DFT results

[r2SCAN meta-GGA] monoclinic HfO2 (P2_1/c, monoclinic), Si–vacancy defect pair (Si_Hf–V_O), 3-fold Hf-coordinated O site, mean distance 2.08 Å, total magnetic moment 0 μB for q = +2 and 1 μB for q = +1 (remark: one charge is never the lowest (negative U)): configuration coordinate displacement ΔQ for the +2/+1 transition = 4.82 amu^½ Å, largest atomic displacement between the +2 and +1 charge states = 0.41 Å
[r2SCAN meta-GGA] diamond cubic Si (Fd-3m, cubic), Al–Ni defect pair (Al_Si–Ni_i), net spin moment: 1 μB for charge 0, 0 μB for charge -1: configuration coordinate displacement ΔQ for the 0/-1 transition = 3.01 amu^½ Å, largest atomic displacement between the 0 and -1 charge states = 0.37 Å
[HISS] 4H-SiC (P63mc), F on C's site next to a vacancy of C, on the quasi-cubic site of C and the quasi-cubic site of C, net spin 1 μB at charge +2 and 0 μB at charge +1, in a metastable form at charge +1: configuration coordinate displacement ΔQ for the +2/+1 transition = 1.32 amu^½ Å, largest atomic displacement between the +2 and +1 charge states = 0.20 Å
[r2SCAN meta-GGA] beta-Si3N4, Mg–Si defect pair (Mg_Si–Si_N), at the N site with 3 Si neighbors (average distance 1.73 Å), spin moment 1 μB in the 0 charge state and 0 μB in the -1 charge state, with the -1 charge state in a metastable structure: configuration coordinate displacement ΔQ for the 0/-1 transition = 1.77 amu^½ Å, largest atomic displacement between the 0 and -1 charge states = 0.27 Å